According to derived from the RPA on formation and cohesion (on r2SCAN's orbitals), MgIrF6 (R-3) has a ΔE_f per F atom (RPA) of -3.08 eV. According to derived from the RPA on formation and cohesion (on r2SCAN's orbitals), rhombohedral PbCdF6 (R-3) has a ΔE_f per F atom (RPA) of -2.78 eV. At the derived from the RPA on formation and cohesion (on r2SCAN's orbitals) level, tetragonal sodium hexafluorostannate (Na2SnF6) (P42/mnm) shows a ΔE_f per F atom (RPA) of -4.35 eV. At the derived from the RPA on formation and cohesion (on r2SCAN's orbitals) level, trigonal Tl2SnF6 (P-3m1) shows a ΔE_f per F atom (RPA) of -3.59 eV.